Relaxed structures from a DFT study of a free-standing (101) film of 8 cation layers cut from polar orthorhombic (Pca21) HfO2; polar axis c, 1×2 cell, with 1 × (F⁻ added on the positive face and O replaced by F on the negative face) per 73 Å² cell

They can include metastable forms, forms that only their symmetry keeps from distorting, and reference structures, such as a clean host or a free molecule. Many lattices were held, and may come from another functional. Learned potentials proposed many of the starting structures, and made any amorphous part.

A film (2 F, 32 Hf and 63 O atoms), relaxed in r2SCAN+rVV10:
97
Lattice="5.0147 0 0 0 14.5163 0 0 0 30.6" pbc="T T F"
F 0.745 0.209 7.018
O 4.197 3.251 8.82
O 4.993 9.485 8.878
O 2.332 12.871 8.908
Hf 1.051 14.471 8.885
O 2.232 5.781 9.026
O 2.414 9.314 9.044
O 1.701 2.075 9.105
O 4.926 12.689 9.217
Hf 0.886 4.097 9.304
Hf 1.262 7.627 9.328
O 4.884 6.029 9.401
Hf 1.187 11.095 9.355
O 4.465 0.512 10.003
Hf 3.346 2.169 10.272
Hf 3.757 9.395 10.564
Hf 3.564 13.128 10.654
O 2.105 0.113 10.775
O 2.295 3.942 10.807
Hf 3.523 5.598 10.773
O 2.641 11.181 10.808
O 2.663 7.48 10.88
O 0.342 8.206 10.995
O 4.864 3.863 11.178
O 0.141 10.946 11.157
O 2.707 2.011 12.41
O 4.692 13.683 12.375
O 4.698 6.302 12.488
O 2.87 9.298 12.564
Hf 1.358 0.247 12.655
Hf 1.366 3.648 12.688
O 2.305 5.561 12.681
Hf 1.327 7.506 12.651
Hf 1.534 10.913 12.714
O 2.387 12.834 12.652
O 0.286 1.943 13.158
O 0.483 9.264 13.455
Hf 3.738 5.655 14.247
Hf 3.793 12.941 14.239
O 2.481 0.207 14.341
O 0.338 4.437 14.335
O 0.453 11.825 14.285
O 2.721 3.638 14.421
O 2.463 7.438 14.388
Hf 3.76 1.83 14.488
Hf 3.787 9.074 14.542
O 2.837 10.964 14.469
O 4.92 0.056 14.996
O 4.871 7.271 15.027
O 4.796 2.569 16.14
Hf 1.414 3.781 16.121
O 2.775 5.548 16.117
Hf 1.451 11.071 16.089
O 2.823 12.898 16.116
O 4.783 9.941 16.184
O 2.434 1.778 16.267
Hf 1.434 7.177 16.336
O 2.414 9.06 16.271
Hf 1.432 14.465 16.382
O 0.433 12.697 16.949
O 0.401 5.427 16.978
Hf 3.773 1.928 17.937
O 2.454 3.672 17.885
O 0.357 8.013 17.932
Hf 3.731 9.225 17.94
O 2.477 10.995 17.871
O 0.461 0.759 18.04
Hf 3.726 5.275 18.139
O 2.767 7.173 18.073
Hf 3.809 12.571 18.128
O 2.836 14.454 18.15
O 4.807 3.526 18.752
O 4.788 10.825 18.856
Hf 1.344 7.268 19.667
O 2.654 9.085 19.744
Hf 1.549 0.054 19.844
O 2.744 1.928 19.806
O 2.269 5.284 19.825
O 4.85 13.357 19.821
O 4.666 6.114 19.855
O 2.402 12.521 19.873
Hf 1.311 3.454 20.15
Hf 1.317 10.72 20.214
O 0.276 8.892 20.602
O 0.446 1.506 20.765
Hf 3.745 12.593 21.401
O 4.902 3.901 21.512
Hf 3.613 5.514 21.538
O 2.249 7.213 21.453
Hf 3.625 8.689 21.638
O 2.922 14.491 21.561
O 0.437 11.662 21.722
Hf 3.778 2.061 21.754
O 2.937 10.657 21.779
O 2.498 3.658 21.871
O 4.399 7.043 22.55
F 4.126 1.632 23.582
